First-principles data

Formula	Symmetry	Functional	Density [g/cm³]	Cohesive energy [eV/atom]
BeLi2O2	Pmma	r2SCAN meta-GGA	2.40	4.88